trigonal MoReS₃Te (space group P3m1, trigonal)
functional: optB88-vdW
DOS within ~0.4 eV of EF: 0.317 states/eV per atom

tetragonal Ag₃In₂Sn (space group P4/mmm, tetragonal)
functional: DFT-PBEsol
DOS within ~0.4 eV of EF: 0.363 states/eV per atom

triclinic Pb₄Sb (space group P-1, triclinic), In-on-Pb substitution (next to 10 Pb and 2 Sb), site fraction 1/28
functional: DFT-PBEsol
remark: doubtful: the cells may differ in a second way, such as a distortion that only some of them made, so their differences needn't come from the stated change
DOS within ~0.4 eV of EF: 0.551 states/eV per atom

trigonal TiSn₂NbS₈ (space group P3m1, trigonal)
functional: DFT (LDA)
DOS within ~0.4 eV of EF: 0.240 states/eV per atom

fcc potassium, neutral single vacancy, calculated in a cell of 27 atoms
functional: DFT-PBEsol
DOS within ~0.4 eV of EF: 0.758 states/eV per atom

C15 CaPt₂
functional: AM05
DOS within ~0.4 eV of EF: 0.587 states/eV per atom

BaTaO3 (space group Pm-3m)
functional: DFT (r2SCAN)
DOS within ~0.4 eV of EF: 0.239 states/eV per atom

rhombohedral Sn₉Si (space group R3m, rhombohedral), Al-on-Sn substitution (site 1 of 9), 11.1% Al-doped
functional: PBE+D3(BJ)
DOS within ~0.4 eV of EF: 0.254 states/eV per atom

tetragonal SnWO₄ (tin tungstate) (space group I4₁md, tetragonal)
functional: DFT (r2SCAN)
DOS within ~0.4 eV of EF: 0.501 states/eV per atom

orthorhombic AlIn₂GaTe₃Se (space group Immm, orthorhombic)
functional: DFT-PBEsol
DOS within ~0.4 eV of EF: 0.373 states/eV per atom

orthorhombic Nb₂WMoSe₈ (space group Pmm2, orthorhombic)
functional: rev-vdW-DF2
DOS within ~0.4 eV of EF: 0.429 states/eV per atom

monoclinic Pt₂Ni₃ (space group C2/m, monoclinic), Mn-on-Ni substitution (site 1 of 2), site fraction 1/18
functional: DFT-PBE
DOS within ~0.4 eV of EF: 1.401 states/eV per atom
electron spin polarization in an energy window around EF: -44.51 %
cell spin magnetic moment: 19.47 μB
highest spin magnetic moment among all atomic sites: 3.425 μB

cubic Mg (magnesium) (space group Fm-3m, cubic), Au at a substitutional site, site fraction 1/27
functional: PBEsol+D3(BJ)
DOS within ~0.4 eV of EF: 0.466 states/eV per atom

trigonal Ge₃Si₂C (space group P3m1, trigonal), neutral C vacancy, calculated in a cell of 24 atoms
functional: DFT (r2SCAN)
DOS within ~0.4 eV of EF: 0.178 states/eV per atom

L12 Pt₃In (space group Pm-3m, cubic), Cd-on-In substitution, site fraction 1/8
functional: DFT-PBEsol
DOS within ~0.4 eV of EF: 0.687 states/eV per atom

tetragonal Ni₃Cu₃Sb₂ (space group P-4m2, tetragonal)
functional: DFT (r2SCAN)
DOS within ~0.4 eV of EF: 0.471 states/eV per atom

Ti3MoSi4 (space group Pm), Sn substituting for Si (site 4 of 4), 25% Sn
functional: RPBE
DOS within ~0.4 eV of EF: 0.635 states/eV per atom

rhombohedral GeSb₂Se₄ (space group R-3m, rhombohedral), neutral native Sb interstitial, calculated in a cell of 28 atoms
functional: DFT-PBE
DOS within ~0.4 eV of EF: 0.424 states/eV per atom

trigonal InAl₅As₆ (space group P-3m1, trigonal)
functional: MS2
DOS within ~0.4 eV of EF: 0.226 states/eV per atom

orthorhombic VTi₃Si₄ (space group Pmmm, orthorhombic)
functional: DFT (r2SCAN)
DOS within ~0.4 eV of EF: 0.589 states/eV per atom

NbMoPt4Si6 (space group Pm)
functional: DFT-PBE
DOS within ~0.4 eV of EF: 0.228 states/eV per atom

trigonal NbSiC₂ (space group P3m1, trigonal)
functional: DFT (LDA)
DOS within ~0.4 eV of EF: 0.365 states/eV per atom

trigonal Hf₂Se₃Te (space group P3m1, trigonal), neutral Se-on-Te antisite defect, calculated in a cell of 24 atoms
functional: PBE+D3(BJ)
DOS within ~0.4 eV of EF: 0.153 states/eV per atom

orthorhombic WC (tungsten carbide) (space group Immm, orthorhombic), Ge-on-C substitution, biaxial ε∥ = -1.5% on (110), doping level 1/16
functional: DFT-PBEsol
DOS within ~0.4 eV of EF: 0.474 states/eV per atom

rhombohedral TiAl₃O₆ (space group R3, rhombohedral)
functional: DFT-PBEsol
DOS within ~0.4 eV of EF: 0.340 states/eV per atom
electron spin polarization in an energy window around EF: 97.63 %
highest spin magnetic moment among all atomic sites: 0.664 μB

rhombohedral MgSnAs₂ (space group R3m, rhombohedral)
functional: DFT-PBE
remark: doubtful
DOS within ~0.4 eV of EF: 0.113 states/eV per atom

trigonal MnFeNi (space group P3m1, trigonal), Co-on-Ni substitution, 11.1% Co-doped
functional: DFT (r2SCAN)
DOS within ~0.4 eV of EF: 0.660 states/eV per atom
electron spin polarization in an energy window around EF: -48.58 %
cell spin magnetic moment: 65.12 μB
highest spin magnetic moment among all atomic sites: 3.501 μB

rhombohedral Al₅N₂P₂As (space group R3m, rhombohedral), neutral N vacancy (site 1 of 2), calculated in a cell of 30 atoms
functional: DFT (r2SCAN)
DOS within ~0.4 eV of EF: 0.121 states/eV per atom

LuNiZnIn (space group F-43m), Cu substituting for Zn, 1 in 8
functional: AM05
DOS within ~0.4 eV of EF: 0.457 states/eV per atom

rhombohedral RuNi (space group R-3m, rhombohedral), neutral Ni-on-Ru antisite defect, calculated in a cell of 32 atoms
functional: rSCAN
DOS within ~0.4 eV of EF: 1.374 states/eV per atom

tetragonal IrPdGe (space group P4/nmm, tetragonal), neutral Ge vacancy, calculated in a cell of 24 atoms
functional: DFT-PBEsol
DOS within ~0.4 eV of EF: 0.808 states/eV per atom

211 MAX phase Zr₂AlC, B-on-C substitution, 25% B-doped
functional: DFT-PBEsol
remark: doubtful: the average over energy may be far from the value at the Fermi level itself, and can even change the other way
DOS within ~0.4 eV of EF: 0.532 states/eV per atom